First-principles data

DFT-r2SCAN run on Nb3Bi in Pm-3n finished: N(E) within ~0.4 eV of EF = 0.580 states/eV per atom
DFT-r2SCAN run on NiUB4 in No. 139, substitutional P on the B site (PB) (3-fold site), 1-in-32 replacement finished: N(E) within ~0.4 eV of EF = 0.600 states/eV per atom, spin polarization near the Fermi level = 36.91 %, total magnetic moment per cell = 16.16 Bohr magnetons, largest local magnetic moment (spin contribution) = 1.883 Bohr magnetons
DFT-r2SCAN run on Cr4LaSe8 in No. 166, neutral La self-interstitial (La_i), 26-atom supercell finished: N(E) within ~0.4 eV of EF = 0.245 states/eV per atom, spin polarization near the Fermi level = 33.27 %, total magnetic moment per cell = 23.3 Bohr magnetons, largest local magnetic moment (spin contribution) = 3.091 Bohr magnetons
MS1 run on ZnIrSrO5 in No. 15 finished: N(E) within ~0.4 eV of EF = 0.388 states/eV per atom, spin polarization near the Fermi level = -2.56 %, largest local magnetic moment (spin contribution) = 1.183 Bohr magnetons